DFT results

According to BEEF-vdW, Ba₂VO₃H [Immm] has a maximum site-projected spin moment of 1.663 μ_B.